Simulation summary

Crystal, Space group, System, Method, Remark, Result
polar orthorhombic (Pca21) ZrO2 with Ce on 12.5% of the cation sites, -, "(001)-oriented film at 0% biaxial strain, single Zr28Ce4O64 special quasirandom structure", HSE06 on r2SCAN+rVV10 geometries, not checked against measurements, computed band gap (counting any defect levels) 3.9 eV
rutile modification of TiO2, -, "(110) film strained 25% of the way to the lattice of MoO2, space group Imma", DFT-PBEsol, not checked against measurements, computed band gap 1.9 eV
monoclinic Hf0.5Zr0.5O2 (P21/c) alloyed with C at 12.5% of the metal sites, -, "fully relaxed Hf14Zr14C4O64 supercell, one special quasi-random structure", DFT-r2SCAN, not checked against measurements, computed band gap (counting any defect levels) 3.3 eV
gallium-doped wurtzite Al0.75Sc0.25N (16.7% of cation sites), -, "(0001)-oriented film at 0% biaxial strain, single Al28Sc12Ga8N48 special quasirandom structure", r2SCAN+rVV10, the same calculation in HSE06 missed its lab check, computed band gap (counting any defect levels) 3.9 eV
B3 (zinc blende) AlN containing 6.25 at.% substitutional Zn (cation-site basis) and 2.08% compensating V_N (N-site basis), -, "fully relaxed Al45Zn3N47 supercell, one special quasi-random structure", HSE06 on r2SCAN+rVV10 geometries, this method missed its lab check, computed band gap (counting any defect levels) 2.1 eV
tetragonal polymorph of ZrO2 (P42/nmc), -, "epitaxially strained to the (111) plane of the polar phase at 0% biaxial strain, in its own lowest-energy orientation", DFT (LDA), not checked against measurements, computed band gap 4.0 eV
dysprosium-doped wurtzite GaN (8.33% of cation sites), -, "fully relaxed Ga44Dy4N48 supercell, one special quasi-random structure", DFT (LDA), the same calculation in HSE06 missed its lab check; 4f levels left out, computed band gap (counting any defect levels) 2.1 eV
wurtzite GaN with 25% Mg and 25% Sn on the cation sublattice, -, "fully relaxed Ga24Mg12Sn12N48 supercell, one special quasi-random structure", DFT-HSE06, this method missed its lab check, computed band gap (counting any defect levels) 1.7 eV
calcium metagermanate perovskite, Pnma, -, HSE06 on r2SCAN+rVV10 geometries, -, computed band gap 4.0 eV
polar orthorhombic (Pca21) ZrO2 with Ba on 3.12% of the cation sites and compensating vacancies on 1.56% of the O sites, -, "(111) film at +1% biaxial strain, one quasi-random Zr31BaO63 cell, uniform polarization reversal with the polar and spacer layers swapping roles", HSE06 on r2SCAN+rVV10 geometries, -, computed band gap (at the transition state) 5.4 eV
lutetium-doped wurtzite GaN (16.7% of cation sites), -, "cell relaxed to zero stress, single Ga40Lu8N48 SQS, lowest-energy polarization inversion path found with no imposed uniformity, 48 f.u.", HSE06 on r2SCAN+rVV10 geometries, -, computed band gap (at the transition state) 3.0 eV
antiparallel bilayer of CdI2-type CaCl2 on InSe in AbbA CbA stacking, -, "atomic planes listed from the bottom, A/B/C for anions, layers strained to share one in-plane unit cell", r2SCAN+rVV10, not checked against measurements, computed band gap 2.0 eV
SnS-type monolayer SnS, -, "+2% equibiaxial strain, relaxation seeded with a polar structure", DFT-PBEsol, not checked against measurements, computed band gap 1.3 eV
perovskite KNbO3, -, "(001) film at 0% biaxial strain, space group R3m", HSE06 on r2SCAN+rVV10 geometries, not checked against measurements, computed band gap 3.6 eV
wurtzite GaN with 8.33% Mg and 4.17% Ta on the cation sublattice, -, "fully relaxed Ga42Mg4Ta2N48 supercell, one special quasi-random structure", DFT-HSE06, this method missed its lab check, computed band gap (counting any defect levels) 3.1 eV
rutile TiO2 with 1 Hf for Ti in 8 formula units, -, "(101) film clamped to the lattice of IrO2, space group P-1", DFT (LDA), not checked against measurements; for one orientation of the dopants, computed band gap 1.9 eV
tetragonal (P42/nmc) ZrO2 doped with Mo on 12.5% of the cation sites and charge-compensating vacancies on 6.25% of the cation sites, -, "fully relaxed Zr26Mo4O64 supercell, one special quasi-random structure", r2SCAN+rVV10, "not checked against measurements; the tetragonal cell is distorted, and is tetragonal only on average", computed band gap (counting any defect levels) 2.7 eV
"Gd/Ta co-substituted Pca2₁ ZrO2 (Gd on 3.12% of cation sites, Ta on 3.12% of cation sites)", -, "fully relaxed Zr30GdTaO64 supercell, one special quasi-random structure", HSE06 on r2SCAN+rVV10 geometries, not checked against measurements; 4f levels left out, computed band gap (counting any defect levels) 5.2 eV
rutile TiO2 with 2 Al_Ti and 1 V_O per 16-f.u. cell, -, "lowest-energy arrangement considered, -1% biaxial epitaxial strain, (101) film, SG P1", HSE06 on r2SCAN+rVV10 geometries, not checked against measurements; the rutile cell can't hold a distortion that may lower it; for one orientation of the dopants, computed band gap 3.5 eV
"polar orthorhombic (Pca21) ZrO2 with Si on 6.25% of the cation sites, with the dopants filling adjacent cation planes in turn, normal to the polar phase's b axis", -, "stress-free, Zr30Si2O64 cell", r2SCAN+rVV10, not checked against measurements, computed band gap (counting any defect levels) 4.3 eV
antipolar Pbca-ZrO2 with 6.25% of the host cations replaced by yttrium and 1.56% of the oxygen sites left vacant to compensate, -, "on a (001) polar-phase template at 0% epitaxial strain, in its own energetically favored orientation, one Zr30Y2O63 quasirandom configuration", r2SCAN+rVV10, not checked against measurements, computed band gap (counting any defect levels) 3.8 eV
"yttrium and niobium co-doped HfO2, antipolar orthorhombic phase (Pbca), at 12.5% and 12.5% of cation sites, respectively", -, "fully relaxed Hf24Y4Nb4O64 supercell, one special quasi-random structure", DFT (LDA), not checked against measurements, computed band gap (counting any defect levels) 2.9 eV
perovskite SrTiO3/SrZrO3 (111) superlattice, -, "2 cation layers alternating with 2, unstressed Pc phase", HSE06 on r2SCAN+rVV10 geometries, not checked against measurements, computed band gap 4.2 eV
antipolar orthorhombic (Pbca) HfO2 with Mg on 3.12% of the cation sites and compensating vacancies on 1.56% of the O sites, -, "clamped to the polar phase's (001) plane at -3% biaxial strain, in its own lowest orientation, one quasi-random Hf31MgO63 cell", DFT-r2SCAN, not checked against measurements, computed band gap (counting any defect levels) 4.4 eV
monolayer SnS2 on a polar monolayer of CuInP2Se6, -, "√3×√3 on 1×1 cells, rotated by 30°, the polar layer strained to fit, the polar layer's dipole away from SnS2, which lies on its side without the Cu", optB86b-vdW, not checked against measurements, computed band gap 0.6 eV
rutile TiO2 with 2 Sc_Ti and 1 V_O per 8-f.u. cell, -, "lowest-energy ordering sampled, (001) thin film, biaxial misfit strain of +2%, Imm2 structure", DD-PBE0 on r2SCAN+rVV10 geometries, not checked against measurements, computed band gap 3.9 eV
w-InN with a 180° domain wall on (31-40), -, "IDB* inversion domain boundary, kinks every 3½ unit cells, wall step by motion of these kinks, biaxial strain of -4% normal to the c axis", HSE06 on r2SCAN+rVV10 geometries, not checked against measurements; small changes of the gap are unreliable, "computed band gap (of a single domain, on the supercell's k-mesh) 0.7 eV; computed band gap (with the walls, on the supercell's k-mesh) 0.7 eV; ΔE_v (relative to single domain) 0.00 eV; conduction band offset relative to a single domain 0.07 eV"
anatase TiO2 with 2 Al for Ti and 1 O vacancy in 24 formula units, -, "lowest arrangement found, stress-free, space group P2/m", HSE06 on r2SCAN+rVV10 geometries, not checked against measurements, computed band gap 3.8 eV
yttrium-doped wurtzite GaN (33.3% of cation sites), -, "(0001) film, +3% biaxial strain, one Ga32Y16N48 SQS, lowest-barrier unconstrained switching path found, 48 f.u.", HSE06 on r2SCAN+rVV10 geometries, -, computed band gap (at the transition state) 2.4 eV
wurtzite Al0.67Sc0.33N with La on 8.33% of the cation sites, -, "(0001) film at -3% biaxial strain, one quasi-random Al28Sc16La4N48 cell, lowest unconstrained path found for polarization reversal in 48 formula units", HSE06 on r2SCAN+rVV10 geometries, -, computed band gap (at the transition state) 3.6 eV
gadolinium-doped wurtzite AlN (8.33% of cation sites), -, "(0001)-oriented film at 0% biaxial strain, single Al44Gd4N48 special quasirandom structure", HSE06 on r2SCAN+rVV10 geometries, this method missed its lab check; 4f levels left out, computed band gap (counting any defect levels) 4.8 eV
Si-doped antipolar o-Hf0.5Zr0.5O2 (Pbca) with Si on 6.25% of cation sites and 3.12% of O sites vacant without charge compensation, -, "fully relaxed Hf15Zr15Si2O62 supercell, one special quasi-random structure", DFT (LDA), not checked against measurements, computed band gap (counting any defect levels) 1.3 eV